- In₃Al₄As₄Sb₃ (R3m): AK13 calculated smallest direct gap 0.468 eV
- Zn₂OS (I-42d): B1WC calculated smallest direct gap 2.348 eV
- NaGaS₂ (I-42d), lattice parameters set to AgGaS₂ values: HSE06 calculated smallest direct gap 4.309 eV, hole mass (harmonic mean over directions) 0.802 m_e
- Y₂CuAgSe₄ (Pm), biaxially strained by +2.4% in the (001) plane: PBE0-1/3 calculated smallest direct gap 3.526 eV
- AuRhO2 (R-3m), +3.6% shear strain between [1-100] and [0001]: PBEsol (remark: doubtful) calculated smallest direct gap 0.970 eV
- HfGeO₄ (I4₁/a), biaxially strained by +2.4% in the (110) plane: r2SCAN0 calculated smallest direct gap 7.189 eV, median energy of the optical transitions 12.55 eV
- Ga₈P₇Sb (I-42m): M06 calculated smallest direct gap 2.288 eV
- HfSnSi2O8 (I-4m2): PBEsol calculated smallest direct gap 2.871 eV
- Al2Ti2O7 (C2/c): r²SCAN calculated smallest direct gap 4.176 eV
- BeHgCdS3 (Imm2), on the lattice of BeHgZnS3: PBEsol calculated smallest direct gap 1.099 eV
- InF₃ (R-3c), biaxially strained by -1% in the (0001) plane: MS2 calculated smallest direct gap 4.654 eV; vs experiment: unstrained InF3 (R-3c): band gap = 8.2 eV
- GeBr₃ (R-3): BEEF-vdW calculated smallest direct gap 2.834 eV
- Pb₂Cd₂S₃Se (R3m): PBEsol calculated smallest direct gap 0.933 eV
- Ga7AlTe3Se5 (P3m1), at 8 GPa: B1WC calculated smallest direct gap 1.552 eV
- Ba₄Te₃S (Pm-3m): PBEsol calculated smallest direct gap 1.512 eV
- InAlPAs (P3m1), +3% uniaxial strain along [1-100], other dimensions held: HSE06 calculated smallest direct gap 1.402 eV, hole mass (harmonic mean over directions) 0.230 m_e, energy relative to the unstrained cell 8.066 meV/atom, uniaxial stress, positive in tension 3.555 GPa
- Pb5HgSe6 (C2/m), -1.5% biaxial strain in the (001) plane: HSE06 calculated smallest direct gap 1.184 eV, energy relative to the unstrained cell 2.979 meV/atom, mean in-plane stress, positive in tension -1.049 GPa
- BiTlF6 (Fm-3m), -1.2% uniaxial strain along [001]: HSE06 calculated smallest direct gap 4.359 eV, hole mass (harmonic mean over directions) 0.673 m_e, energy relative to the unstrained cell 2.080 meV/atom, uniaxial stress, positive in tension -2.345 GPa
- Cs₂NaScCl₆ double perovskite, +2% biaxial strain in (001), no Poisson relaxation: rSCAN calculated smallest direct gap 4.363 eV
- Al₆Se₅S (P3m1), biaxially strained by -3% in the (0001) plane: EV93 calculated smallest direct gap 2.736 eV
- Na2SiSe3 (P21/c), on the lattice of Ag2SiSe3: HSEsol calculated smallest direct gap 3.307 eV
- RbTaP2O8 (C2/m), +1.5% uniaxial strain along [001]: DD-RSH-CAM calculated smallest direct gap 7.440 eV
- Ag₂O₃ (Fdd2), +3.38% [010]/[001] shear strain: M06-2X calculated smallest direct gap 5.199 eV
- CsCuSe (P6₃/mmc), lattice parameters set to TlCuSe values: r²SCAN calculated smallest direct gap 1.389 eV